{"compound": "InNi₂Sb₃", "space_group": "P1", "method": "r2SCAN+rVV10", "heat of formation [eV atom⁻¹]": -0.19}
{"compound": "ZrY₂GeTe₆", "space_group": "Pmn2₁", "method": "r2SCAN+rVV10", "heat of formation [eV atom⁻¹]": -1.07}
{"compound": "MnFe6Ni", "space_group": "P-6m2", "method": "r²SCAN", "heat of formation [eV atom⁻¹]": 0.15}
{"compound": "RuPtCu₂O₅", "space_group": "P1̄", "method": "r²SCAN", "heat of formation [eV atom⁻¹]": -0.82}
{"compound": "IrPdZn₂S₅", "space_group": "P1", "method": "r2SCAN+rVV10", "heat of formation [eV atom⁻¹]": -0.59}
{"compound": "FeBi₂O₅", "space_group": "P42₁2", "method": "r2SCAN+U", "heat of formation [eV atom⁻¹]": -1.29}
{"compound": "GaHgTe₂I", "space_group": "Cm", "method": "r2SCAN+rVV10", "heat of formation [eV atom⁻¹]": -0.36}
{"compound": "Co₁₂Pr₂P₇", "space_group": "P6̄", "method": "r²SCAN", "heat of formation [eV atom⁻¹]": -0.65}